orthorhombic MgSiN2, +1.6% equibiaxial strain in (001)
functional: PET-OMAD-S (machine-learned potential)
cell volume per atom: 10.9 A^3/atom

HgP2 (space group Pna2_1)
functional: r2SCAN
min. optical phonon freq. at Γ (imag. as negative): 41.54 cm⁻¹
lattice thermal conductivity (κ_xx + κ_yy + κ_zz)/3 at 300 K: 1.877 W/m·K
directionally averaged lattice thermal conductivity at 300 K without isotope scattering: 1.883 W/m·K

Ba2CN2Cl2 (space group C2/m)
functional: PBEsol
m_e*: 0.48 m₀

ZnInAlS4 (space group I-4), -1.5% equibiaxial strain in (100)
functional: HSE06
cell volume per atom: 22.6 A^3/atom

Cs4Sn3PbSb4 (space group P3m1)
functional: GW (G0W0 from r²SCAN)
calculated bandgap energy: 0.43 eV

ScNbO4 (space group F-43m)
functional: HSE06
remark: doubtful
directionally averaged hole effective mass (harmonic mean): 1.840 m₀

SrTiPt2Ga (space group I-4m2), -0.5% biaxial strain in the (001) plane
functional: r²SCAN-L
cell volume per atom: 20.3 A^3/atom

Mg5S3Se2 (space group Cm), +2.4% biaxial strain in the (001) plane, other dimensions held
functional: r2SCAN
calculated direct band gap: 3.367 eV

SnAlSe (space group P4/nmm)
functional: HSE06
E_f: 0.03 eV per atom

Cd2Zn2S3Se (space group Pm), keeping the Mg2Zn2S3Se lattice
functional: r2SCAN
remark: without LO-TO splitting
highest-frequency Γ mode without LO–TO splitting: 337 cm⁻¹

TiTaNbAl (space group F-43m)
functional: SOGGA
min. optical phonon freq. at Γ (imag. as negative): 142.7 cm⁻¹

TeSe2 (space group R-3m), [1-100] axis strained uniaxially by +1%
functional: r²SCAN+D3(BJ)
energy relative to the unstrained structure: 0.579 meV/atom
uniaxial stress σ (positive in tension): 0.700 GPa

Co3CuAl4 (space group P4/mmm)
functional: r2SCAN
remark: without LO-TO splitting
highest-frequency Γ mode without LO–TO splitting: 418 cm⁻¹

Pd6GeSi2 (space group P-6)
functional: PBEsol
intrinsic resistivity at 300 K: 20.1 μΩ cm

MgTiCuZn (space group F-43m)
functional: LDA
average DOS within approximately ±0.2 eV of the Fermi level: 0.534 states/eV per atom
mean Fermi velocity ⟨v_F⟩: 4.200 10⁵ m/s

WNi3Zn2 (space group P4/mmm)
functional: optB88-vdW
cell volume per atom: 12.5 A^3/atom

IrPd3 (space group I4/mmm)
functional: LDA+SOC
remark: doubtful: it includes the strain energy of another functional's geometry
E_f: 0.11 eV per atom

Rb2AuF (space group R-3m)
functional: HSE06
E_f: -1.41 eV per atom

Mg6GaSn (space group P4/mmm)
functional: rMS-RPBEl
E_f: -0.12 eV per atom

BeCuAgGeS4 (space group I-4)
functional: HSE06
cell volume per atom: 18.6 A^3/atom

K2CaSnGeS4 (space group Cm)
functional: AM05
m_e*: 0.44 m₀

MoP2 (space group Cmc21), -1.5% uniaxial strain along [100], other dimensions held
functional: r2SCAN
nearest-neighbor distance averaged over all atoms: 2.261 Å
minimum first-shell distance around Mo: 2.470 Å
longest Mo bond length in the first coordination shell: 2.501 Å

Sr2Li2MgO2Se2 (space group I4/mmm)
functional: MACE-MPA-0+D3(BJ) (machine-learned potential)
E_f: -2.20 eV per atom

Sn6SiC (space group P3m1), +0.75% equibiaxial strain in (0001)
functional: PBEsol
remark: without LO-TO splitting
highest-frequency Γ mode without LO–TO splitting: 522 cm⁻¹